AlLiCs<sub>2</sub>Cl<sub>6</sub> (space group No. 225), cell parameters taken from Cs<sub>2</sub>LiScCl<sub>6</sub> by evGW@r2SCAN => computed smallest valence-to-conduction band gap at the same k-point 7.442 eV
Bi2S2Te (space group C2/m) by r2SCAN+D3(BJ) => electron effective mass 0.19 m0
SrBaAsBr (space group No. 160) by r²SCAN => cell volume per atom 36.2 Å^3/atom
BiLaNa<sub>2</sub>Te<sub>2</sub>S<sub>2</sub> (space group No. 10) by PET-OMat-S (machine-learned potential) => Debye temperature from elastic constants 204.6 K